Computed values

Within diffusion Monte Carlo on cohesion (with LDA's fixed nodes, against r²SCAN), Ba6 Br2 F1 N3 (C2/m) is found to have a correction by diffusion Monte Carlo to the cohesive energy of -0.12 eV per atom.

Na2CN2 (disodium cyanamide) (C2/m) was studied in diffusion Monte Carlo on cohesion (with LDA's fixed nodes, against r²SCAN), where its correction by diffusion Monte Carlo to the cohesive energy equals -0.01 eV per atom.

ferroelectric rubidium dihydrogen phosphate was studied in diffusion Monte Carlo on cohesion (with LDA's fixed nodes, against r²SCAN), where its correction by diffusion Monte Carlo to the cohesive energy equals 0.01 eV per atom.

(C6H16O2N2)(HI2O6)(IO3) (P21) was studied in diffusion Monte Carlo on cohesion (with LDA's fixed nodes, against r²SCAN+rVV10), where its correction by diffusion Monte Carlo to the cohesive energy equals -0.12 eV per atom.